Calculated properties

formula & case & functional & remark & total energy relative to the perovskite end members (0.5 SrTiO$_3$ + 0.5 LaAlO$_3$) [meV per formula unit] \\
\hline
perovskite-type SrTiO$_3$/LaAlO$_3$ superlattice with (110) interfaces & alternating layers 2 and 2 cation planes thick, mechanically free & r²SCAN+rVV10 & not checked against measurements & 36.4 \\